| crystal | symmetry | functional | remark | result |
|---|---|---|---|---|
| Ag4CuGaAs | P4/mmm | DFT (r2SCAN) | doubtful: the k-mesh, or the interpolation on it, may be too coarse | lattice constant a 4.239 Å; lattice constant c 6.800 Å |
| hafnium titanium tin carbide Hf<sub>2</sub>TiSnC<sub>4</sub> | P3m1, #156 | rSCAN | - | energy of formation -0.2 eV/atom |
| Ti<sub>2</sub>WC<sub>2</sub>Si | P6<sub>3</sub>mc, #186 | hybrid DFT (HSE06) | - | theoretical band gap 0.0 eV |
| Ti3MoC4 | R-3m | hybrid DFT (HSE06) | - | theoretical band gap 0.0 eV |